Simulation summary

LaNbO4 (space group I41/a) by r²SCAN+rVV10 => net magnetization 0.0 Bohr magnetons per atom
Hf15Te16 (space group I4mm) by r²SCAN+rVV10 => density ρ 9.85 g/cm^3, formation energy with respect to competing phases 16 meV per atom, E$_{coh}$ per atom 5.34 eV/atom, DOS at the Fermi level 0.35 per eV per atom
Tl$_{2}$Pd$_{5}$Hf (0 0 1) surface (space group I4/mmm, #139), sites: 2 by the study of adsorption in the RPA (on RPBE's orbitals and structures) => RPA energy of H at the top site relative to its most stable non-top site 0.21 eV
ZnMgLi$_{6}$P (space group P3m1, #156) by DFT (r2SCAN) => average volume per atom 15 Å^3/atom
LiVO$_{3}$·H$_{2}$O (space group P2$_{1}$/m, #11) by r²SCAN+rVV10 => heat of formation -2.0 eV/atom
Ru$_{3}$W (10$\bar{1}$3) surface (space group P6$_{3}$/mmc, #194) by DFT (r2SCAN) => surface energy per unit area 2.9 J/m2
SnTi$_{16}$Sr$_{15}$O$_{48}$ (space group R3, #146) by hybrid DFT (HSE06) => net magnetization 0.0 Bohr magnetons per atom
SnInCo$_{2}$W$_{4}$ (space group Cmcm, #63) by DFT (r2SCAN) => net magnetization 0.0 Bohr magnetons per atom
Cd6Zn(SH)S6Cl (space group Pmn21) by r²SCAN+rVV10 => average volume per atom 23 Å^3/atom
Na$_{3}$KSiO$_{4}$ (space group P$\bar{1}$, #2) by DFT (r2SCAN) => average volume per atom 14 Å^3/atom
Zr$_{14}$N$_{19}$ (space group C2/m, #12) by DFT (r2SCAN) => average volume per atom 14 Å^3/atom
GaCuTiGe (1 0 0) surface (space group Pmmm, #47) by DFT (r2SCAN) => surface energy per unit area 1.1 J/m2
TiSc$_{2}$O$_{5}$ (space group C2/c, #15) by r²SCAN, of the electrons alone, at long wavelengths => birefringence δ 0.099, refractive index 2.230
Cu$_{3}$AgO$_{4}$ (0 0 1) surface (space group P2/m, #10) by DFT (r2SCAN) => work function Φ 5.7 eV
Os$_{4}$GeSi$_{3}$ (11$\bar{2}$0) surface (space group R$\bar{3}$m, #166) by DFT (r2SCAN) => work function Φ 5.0 eV
InZrScB$_{3}$ (space group P$\bar{3}$m1, #164) by DFT (r2SCAN) => average volume per atom 13 Å^3/atom
W$_{6}$Th$_{2}$BaSi$_{6}$C$_{3}$ (space group P4/mmm, #123) by DFT (r2SCAN) => surface energy for the energetically favored orientation and termination 0.15 J/m2, work function ϕ of the energetically favoured termination of the easiest-to-form crystal face 2.16 eV
Sn$_{2}$Sc$_{8}$BaTe$_{8}$ (space group Pmma, #51) by DFT (r2SCAN) => heat of formation -1.3 eV/atom
Ir$_{3}$ThKSi$_{2}$B (space group P4/nmm, #129) by r²SCAN+rVV10 => net magnetization 0.0 Bohr magnetons per atom
Be$_{2}$CaN$_{2}$ (space group I4/mcm, #140) by r²SCANh => computed electronic band gap 2.4 eV
Ta$_{2}$O$_{3}$(OH)$_{4}$·5H$_{2}$O (space group C2, #5) by r²SCAN+rVV10 => density ρ 3.93 g/cm^3, formation energy with respect to competing phases 34 meV per atom, E$_{coh}$ per atom 4.51 eV/atom
Ba3SnSi3Se (space group R3c), (10-14) surface by r²SCAN+rVV10 => surface energy per unit area 0.5 J/m2
H-LaBO$_{3}$ (space group P2$_{1}$/m, #11) by hybrid DFT (HSE06) => computed direct band gap 6.59 eV
LiFeIr3Al (space group P3m1) by DFT (r2SCAN) => net magnetization 0.0 Bohr magnetons per atom
Al$_{3}$Ca (11$\bar{2}$4) surface (space group P6$_{3}$/mmc, #194) by DFT (r2SCAN) => surface energy per unit area 0.9 J/m2
W$_{2}$BiLaO$_{9}$ (space group C2/c, #15), substitutional F impurity at the O site by the study of a defect in HSE06 (on r²SCAN's structures) => HSE06 donor transition level of the dopant below the conduction-band minimum 1.44 eV, HSE06 acceptor ionisation energy of the defect, measured from the top of the valence band 4.30 eV, depth of the deepest CTL from the closest band edge (HSE06 hybrid functional) 1.44 eV
In$_{8}$CAs$_{7}$S$_{31}$F (space group P1, #1) by hybrid DFT (HSE06) => computed direct band gap 2.96 eV
BiMgNa (space group P$\bar{6}$2m, #189), face: (0 0 1) by r²SCAN, with faces that a learned potential relaxed and DFT didn't => energy of formation of a 5 nm nanocrystal based on surface slabs optimised with an ML potential instead of DFT -0.338 eV/atom
InBiF$_{8}$ (0 0 1) surface (space group C2/m, #12) by r²SCAN+rVV10 (remark: the crystal distorts in a learned potential) => depth of the valence band maximum below the vacuum level in semilocal DFT 10.93 eV, electron affinity E$_{ea}$ calculated with a semilocal XC functional 7.37 eV
Ir$_{3}$B (space group P6$_{3}$/mmc, #194) by DFT (r2SCAN) => average volume per atom 12 Å^3/atom
ZrScN$_{2}$ (space group I4$_{1}$/amd, #141) by revTPSS => density ρ 5.84 g/cm^3, DOS at the Fermi level 0.24 per eV per atom
Li2Pd2Be (space group R-3m), (0001) surface by DFT (r2SCAN) => work function Φ 2.5 eV